Within r2SCAN meta-GGA, Fe4Nb4Si7 [I4/mmm, tetragonal] is found to have a mean Nb Bader volume of 14.0 Å3, a mean Fe Bader volume of 11.3 Å3 and a mean Si Bader volume of 13.9 Å3.

Within r²SCAN+rVV10, Bi4La5Sb [I4/m, tetragonal] is found to have a mean La Bader volume of 25.1 Å3, a mean Bi Bader volume of 47.2 Å3 and a mean Sb Bader volume of 46.2 Å3.

BCo3 [Pnma, orthorhombic] was studied in r2SCAN meta-GGA, where its mean Co Bader volume equals 9.9 Å3 and its mean B Bader volume equals 7.3 Å3.

Within r2SCAN meta-GGA, CuMg6Rh2 [P-3m1, trigonal] is found to have a mean Mg Bader volume of 6.5 Å3, a mean Rh Bader volume of 43.4 Å3 and a mean Cu Bader volume of 23.6 Å3.

cubic BaO3V was studied in r²SCAN+U, where its mean Ba Bader volume equals 19.5 Å3, its mean V Bader volume equals 7.0 Å3 and its mean O Bader volume equals 11.5 Å3.

Ta3Al5 [Cmmm] was studied in r2SCAN meta-GGA, where its mean Ta Bader volume equals 21.2 Å3 and its mean Al Bader volume equals 13.2 Å3.

Ag2Sn2Y [I4/mmm, tetragonal] was studied in r2SCAN meta-GGA, where its mean Y Bader volume equals 18.8 Å3, its mean Ag Bader volume equals 21.4 Å3 and its mean Sn Bader volume equals 27.6 Å3.

Within r²SCAN+rVV10, Ca2S4SnSr [P2/m, monoclinic] is found to have a mean Sr Bader volume of 18.2 Å3, a mean Ca Bader volume of 13.5 Å3, a mean Sn Bader volume of 22.9 Å3 and a mean S Bader volume of 31.9 Å3.

Within r2SCAN meta-GGA, F12Rb2SrZn3 [R-3m, rhombohedral] is found to have a mean Rb Bader volume of 27.0 Å3, a mean Sr Bader volume of 16.3 Å3, a mean Zn Bader volume of 7.5 Å3 and a mean F Bader volume of 14.9 Å3.

AgBa2PtZn [P21/m, monoclinic] was studied in r2SCAN meta-GGA, where its mean Ba Bader volume equals 32.2 Å3, its mean Pt Bader volume equals 30.5 Å3, its mean Ag Bader volume equals 37.1 Å3 and its mean Zn Bader volume equals 20.4 Å3.

Within r2SCAN meta-GGA, MgRuSnZr [F-43m, cubic] is found to have a mean Mg Bader volume of 5.6 Å3, a mean Zr Bader volume of 16.0 Å3, a mean Ru Bader volume of 24.9 Å3 and a mean Sn Bader volume of 24.7 Å3.

Sc4SeTe4 [C2/m, monoclinic] was studied in r²SCAN+rVV10, where its mean Sc Bader volume equals 11.9 Å3, its mean Te Bader volume equals 39.0 Å3 and its mean Se Bader volume equals 30.6 Å3.